{"compound": "Co₃OsAl₄", "space_group": "Im3̄m, #229", "method": "PBEsol", "E_f [eV per atom]": -0.57}
{"compound": "TiMoCo₆", "space_group": "P6̄m2, #187", "method": "r2SCAN", "E_f [eV per atom]": 0.01}
{"compound": "Ba₃Al₃SiGe₂H₃", "space_group": "R3, #146", "method": "PBEsol", "E_f [eV per atom]": -0.55}
{"compound": "TiHfCN", "space_group": "P4/mmm, #123", "method": "r2SCAN", "E_f [eV per atom]": -1.53}
{"compound": "Rb3NaBr4", "space_group": "Pm-3m", "method": "r²SCAN+D3(BJ)", "remark": "doubtful: it includes the strain energy of another functional's geometry", "E_f [eV per atom]": -2.05}
{"compound": "B2 TiOs", "space_group": "Pm3̄m, #221", "method": "PBE", "E_f [eV per atom]": -0.71}
{"compound": "In₃BSb₄", "space_group": "P4̄3m, #215", "method": "LDA", "E_f [eV per atom]": 0.15}
{"compound": "ZnCu₂Ge", "space_group": "Fm3̄m, #225", "method": "MS2", "E_f [eV per atom]": 0.06}
{"compound": "TiPt₂Al", "space_group": "P4mm, #99", "method": "PBEsol", "E_f [eV per atom]": -0.84}
{"compound": "NbW", "space_group": "Pm-3m", "method": "PBEsol", "E_f [eV per atom]": -0.04}
{"compound": "SnPb₂S₂Se", "space_group": "I4/mmm, #139", "method": "PBEsol", "E_f [eV per atom]": -0.51}
{"compound": "HfZr2N3", "space_group": "I4/mmm", "method": "PET-OMat-S (machine-learned potential)", "E_f [eV per atom]": -1.82}
{"compound": "TaMoN₂", "space_group": "P6̄m2, #187", "method": "PBEsol", "E_f [eV per atom]": -0.85}
{"compound": "MoSiC₂", "space_group": "P6₃mc, #186", "method": "MS2", "remark": "doubtful: it includes the strain energy of another functional's geometry", "E_f [eV per atom]": 0.39}
{"compound": "Li₂AlZn", "space_group": "F4̄3m, #216", "system": "m/n superlattice, m = 1, n = 1", "method": "PET-MAD-S 1.6 (machine-learned potential)", "E_f [eV per atom]": -0.24}
{"compound": "InGaSb₂", "space_group": "P4/mmm, #123", "method": "PBEsol", "E_f [eV per atom]": 0.05}
{"compound": "ZrWC", "space_group": "P3m1", "method": "PBEsol", "E_f [eV per atom]": -0.39}
{"compound": "CoAgAl₂", "space_group": "Fm3̄m, #225", "method": "r2SCAN", "E_f [eV per atom]": -0.10}
{"compound": "LaRuGa", "space_group": "P4/nmm", "method": "PBE", "remark": "doubtful: it includes the strain energy of another functional's geometry", "E_f [eV per atom]": -0.48}
{"compound": "WTaCSi", "space_group": "P3m1, #156", "method": "PET-MAD-S 1.6 (machine-learned potential)", "E_f [eV per atom]": -0.27}
{"compound": "YPt2Sn", "space_group": "Fm-3m", "method": "LDA", "E_f [eV per atom]": -0.90}
{"compound": "Na₂F", "space_group": "P3̄m1, #164", "method": "PBEsol", "E_f [eV per atom]": -1.71}
{"compound": "Ta₂MoCN₂", "space_group": "Amm2, #38", "method": "PBEsol", "E_f [eV per atom]": -0.87}
{"compound": "GaAl₂AsP₂", "space_group": "P3m1, #156", "method": "PBEsol", "E_f [eV per atom]": -0.46}